Calculated properties

T2-MgAl2C2 by TASK -> computed difference between the minimum direct gap and the fundamental gap with the TASK functional 1.31 eV
calcium uranium nitride Ca3UN4 [No. 139] by TASK -> computed difference between the minimum direct gap and the fundamental gap with the TASK functional 0.05 eV
Ag2BeSiSe4 [No. 82] by TASK -> computed difference between the minimum direct gap and the fundamental gap with the TASK functional 0.00 eV
LiScSiO4 [Pnma] by TASK -> computed difference between the minimum direct gap and the fundamental gap with the TASK functional 0.00 eV
anosovite-type Ta3N5 by TASK -> computed difference between the minimum direct gap and the fundamental gap with the TASK functional 0.23 eV
strontium scandium oxide Sr3Sc4O9 [No. 146] by TASK -> computed difference between the minimum direct gap and the fundamental gap with the TASK functional 0.02 eV
MgCd2Se2S [Cc] by TASK -> computed difference between the minimum direct gap and the fundamental gap with the TASK functional 0.00 eV
barium calcium silicide BaCaSi [No. 62] by TASK -> computed difference between the minimum direct gap and the fundamental gap with the TASK functional 0.00 eV
Ag2AlBO4 [No. 82] by TASK -> computed difference between the minimum direct gap and the fundamental gap with the TASK functional 0.35 eV
rhombohedral Ca3SiO5 by TASK -> computed difference between the minimum direct gap and the fundamental gap with the TASK functional 0.00 eV
S8O [Pca21] by TASK -> computed difference between the minimum direct gap and the fundamental gap with the TASK functional 0.08 eV
cobalt scandium bromide CoSc7Br12 [No. 148] by TASK -> computed difference between the minimum direct gap and the fundamental gap with the TASK functional 0.02 eV
magnesium cadmium zinc selenide Mg2CdZn2Se5 [No. 44] by TASK -> computed difference between the minimum direct gap and the fundamental gap with the TASK functional 0.01 eV
zinc indium gallium oxide Zn4InGaO7 [No. 194] by TASK -> computed difference between the minimum direct gap and the fundamental gap with the TASK functional 0.00 eV
Cu2GaAlS4 [I-4] by TASK -> computed difference between the minimum direct gap and the fundamental gap with the TASK functional 0.00 eV
AsO2 [No. 62] by TASK -> computed difference between the minimum direct gap and the fundamental gap with the TASK functional 0.09 eV
Ba3Hf2O7 [I4/mmm] by TASK -> computed difference between the minimum direct gap and the fundamental gap with the TASK functional 0.06 eV
ScGaO3 [C2/m] by TASK -> computed difference between the minimum direct gap and the fundamental gap with the TASK functional 0.00 eV
N2S3O5 [No. 14] by TASK -> computed difference between the minimum direct gap and the fundamental gap with the TASK functional 0.00 eV
rubidium samarium copper selenide RbSm2CuSe4 [No. 63] by TASK (remark: 4f levels left out) -> computed difference between the minimum direct gap and the fundamental gap with the TASK functional 0.11 eV
Tb(SO3)F [No. 11] by TASK (remark: 4f levels left out) -> computed difference between the minimum direct gap and the fundamental gap with the TASK functional 0.02 eV
Ag9Si2O8(NO3) [No. 1] by TASK -> computed difference between the minimum direct gap and the fundamental gap with the TASK functional 0.11 eV
ilmenite-type CdSnO3 by TASK -> computed difference between the minimum direct gap and the fundamental gap with the TASK functional 0.09 eV
Li3NbO4 [I-43m] by TASK -> computed difference between the minimum direct gap and the fundamental gap with the TASK functional 0.01 eV